DFT results

crystal & space group & system & theory & remark & result \\
\hline
Ge$_2$PtS$_2$Te$_2$ & #12 & - & rVV10 & - & formation enthalpy -0.3 eV atom⁻¹ \\
SnSb$_2$Te$_4$ & #166 & gold-for-tin substitution, sublattice concentration 1/4 & optB86b-vdW & doubtful: it includes the strain energy of another functional's geometry & substitution energy E$_{sub}$ 1.0 eV \\